DD-r2SCANH with spin-orbit coupling predicts that Cs₃Cu₃P₂ (space group R3̄m) has an excess of the least direct gap over the band gap by DD-r2SCANH of 0.22 eV.